First-principles data

* Ta5MoCo4 (space group P4/mmm): DFT (PBEsol) V/N 14.3 Å^3/atom
* Sr6GeN2 (space group C2/m), (010) surface, 10.5 Å film: HSE12s E$_{vac}$ − E$_F$ 2.52 eV
* AgCd2AlO4 (space group I-42m), (100) surface, 12.6 Å film: DFT (r2SCAN) specific surface energy 1.32 J m⁻²
* Ga$_3$PAs$_2$ (space group Pm), V$_{\mathrm{As}}^{0}$ defect (site 2 of 4), 24 atoms per supercell: DFT (r2SCAN) mean radial displacement of the defect's first coordination shell (positive outward) -0.137 Å, largest host-atom relaxation distance 0.440 Å